Computed values

AgLa2 (No. 139) by DFT-r2SCAN -> interband ε2 (0.5 eV) 33, interband ε2 (0.75 eV) 41, interband ε2 (1 eV) 32, interband ε2 (1.25 eV) 33, interband ε2 (1.5 eV) 29, interband ε2 (2 eV) 19
RaSi7P10 (No. 1) by DFT-r2SCAN -> volume 21 Å³/atom
PtNiCo4 (No. 47) by DFT-r2SCAN -> magnetisation 1.46 T, spin polarisation at Fermi level -71 %
Bi2Ba5OTe (No. 123) by r2SCAN shifted to the HSE06 gap + SOC -> refractive index at long wavelengths 3.02, electronic permittivity 9.11, refractive index at 589 nm 2.95, birefringence at long wavelengths 0.185, birefringence at 589 nm 0.140, onset of direct absorption at 1 per μm 0.57 eV
AmBi6O12 (No. 148) by DFT-r2SCAN -> energy above hull 40 meV/atom, cohesive energy 4.11 eV/atom, density 9.20 g/cm³, formation energy with spin-orbit coupling -1.376 eV/atom
Nb2Ag2BaO7 (No. 44) by DFT-HSE06 -> calculated least direct gap 2.92 eV, calculated band gap with spin-orbit coupling 2.87 eV
montroseite vanadium oxyhydroxide by r2SCAN+U shifted to the HSE06 gap -> calculated onset above band gap 0.01 eV, onset of direct absorption at 10 per μm 2.65 eV, direct absorption at 589 nm 0.00 per μm, efficiency of an ideal solar cell 0.5 μm thick by direct absorption 13.5 %
MnRbSeCl6 (No. 1) by r2SCAN+U+rVV10 -> electron density of states mass 4.3 m_e, effective density of conduction states at 300 K 2.2e+20 per cm³, distance to the next conduction band of its spin 2.03 eV, distance to the conduction bottom of the other spin 1.77 eV, hole mass 4.5 m_e, hole density of states mass 6.2 m_e
Sn6Ag3La2 (No. 63) by DFT-r2SCAN -> mean Bader charge (La) 1.48 e, mean Bader charge (Ag) -0.49 e, mean Bader charge (Sn) -0.25 e
Y3MnS6 (Cmc21) by DFT-r2SCAN -> bulk modulus 68 GPa
Fe8Cr (No. 139) by DFT-r2SCAN -> shear modulus 84.0 GPa, Young's modulus 215 GPa, Poisson ratio 0.28, density 7.83 g/cm³, hydrostatic bulk modulus 163 GPa, universal anisotropy index 0.56
Hf2Te3 (No. 148) by r2SCAN+rVV10 -> mean interband ε2 from 800 to 2500 nm 19
PtLaP (No. 194) by DFT-r2SCAN -> wavelength (dip in reflectance) 470 nm, reflectance (dip in reflectance) 35 %
InBr3 (C2/m) by r2SCAN+rVV10 shifted to the HSE06 gap -> refractive index at 589 nm (nearly perpendicular to the ab plane) 2.05, refractive index at 589 nm (at 7° from a) 2.07, refractive index at 589 nm (along b) 2.07
Na2TbYSe4 (P2/m) by r2SCAN+rVV10 shifted to the HSE06 gap -> refractive index at long wavelengths 2.37, electronic permittivity 5.60, refractive index at 589 nm 2.52, birefringence at long wavelengths 0.127, birefringence at 589 nm 0.173, onset of direct absorption at 1 per μm 3.56 eV
Ga4V2Y (No. 139) by DFT-r2SCAN -> nearest neighbours (Ga–Ga) 2.59 Å, nearest neighbours (V–V) 2.66 Å, nearest neighbours (Y–Ga) 2.85 Å
Ag9Ge2O11N (No. 1) by DFT-r2SCAN -> electrons per atom (filled shells, N 2p) 1.8, band centre from the valence band top (filled shells, N 2p) -9.07 eV, electrons per atom (filled shells, O 2p) 4.9, band centre from the valence band top (filled shells, O 2p) -3.77 eV
Y2Cl3 (C2/m) by r2SCAN+rVV10 -> hole mass (along a) 2.2 m_e, hole mass (along b) 3.2 m_e, hole mass (normal to the ab plane) 33 m_e
BaAsS3 (No. 14) by r2SCAN+rVV10 -> elastic constant (C46) -4.4 GPa
AgMg5S6 (C2/m) by DFT-r2SCAN -> volume 18 Å³/atom
Al2CoTi8 (No. 71) by DFT-r2SCAN -> net moment 0.0 μB/atom
FeRh3Ga4 (P4/mmm) by DFT-r2SCAN -> largest spin moment within a sphere 2.45 μB
C20H24N2O10 (No. 2) by r2SCAN + SOC -> valence spin splitting 0.00 meV, valence spin splitting coefficient α 0.00 eV Å, conduction spin splitting 0.00 meV, conduction spin splitting coefficient α 0.00 eV Å
C24H26N4 (P-1) by r2SCAN+rVV10 -> electrons per atom (filled shells, C 2p) 2.9, band centre from the valence band top (filled shells, C 2p) -5.08 eV, electrons per atom (filled shells, H 1s) 0.7, band centre from the valence band top (filled shells, H 1s) -6.00 eV, electrons per atom (filled shells, N 2p) 3.3, band centre from the valence band top (filled shells, N 2p) -4.08 eV